Calculated properties

ordered Hg0.5Zn0.5S [P3m1], -2.4% biaxial strain parallel to (0001)
functional: PBEsol
E_strained − E_unstrained: 8.933 meV per atom
average in-plane normal stress (+ tensile, − compressive): -2.631 GPa

Y3Ga2ScN6 [Cm]
functional: PBEsol
volume per atom: 14.7 Å^3/atom

MgZnSe2 [P3m1], -0.8% biaxial strain in the (0001) plane
functional: PBE
computed bandgap: 1.60 eV

ordered Zr0.5Ti0.5MoSi2 [Pmm2]
functional: PET-OMAD-S (machine-learned potential)
remark: without LO-TO splitting
ω_max(Γ): 435 cm⁻¹

InB3P4 [Amm2]
functional: LDA
average DOS within approximately ±0.4 eV of the Fermi level: 0.100 states/eV per atom

Al3Cu3Ir2 [P-6m2], pressurized to 4 GPa
functional: PBE
a-axis length: 4.186 Å
unit cell dimension c: 7.622 Å
ρ_calc: 9.418 g/cm3
average nearest-neighbor distance: 2.452 Å
min. Al–1NN distance: 2.417 Å
largest Al–ligand distance in the first coordination shell: 2.754 Å

Ti6CN5 [C2/m], +2% biaxial strain parallel to (100)
functional: PBEsol
average DOS within approximately ±0.4 eV of the Fermi level: 0.368 states/eV per atom
E_strained − E_unstrained: 13.28 meV per atom
average in-plane normal stress (+ tensile, − compressive): 11.11 GPa

ordered GaSe0.75S0.25 [P3m1]
functional: r2SCAN+D3(BJ)
a-axis length: 3.710 Å
unit cell dimension c: 15.93 Å
ρ_calc: 4.792 g/cm3
average nearest-neighbor distance: 2.419 Å